With r²SCAN, we obtain for Na3AlOs2Si2O12 in No. 142 a volume per atom of 11.0 Å^3/atom.
Calculations on SmScFe2Si2 in No. 129 (ISPIN = 1) with r²SCAN yield a bulk modulus K of 87 GPa.